Simulation summary

The gold interstitial (Au_i) in beta-Si3N4 (charge -2, spin 1/2, about Cs symmetry, nucleus: N with 3 Si at 1.69 to 1.82 Å, 1.82 Å from the atom with the most spin, mean of 2 alike) was studied in PBEsol on HSE06 geometries (remark: this charge is never the stable one), where its ¹⁴N Fermi contact hyperfine constant equals 25.6 MHz, its dipolar hyperfine coupling T of ¹⁴N (A∥ = A_iso + 2T) equals 1.70 MHz, its e²Qq/h (¹⁴N) equals -1.97 MHz and its spin-up minus spin-down electron count in the atom's Voronoi cell equals 0.048 electrons.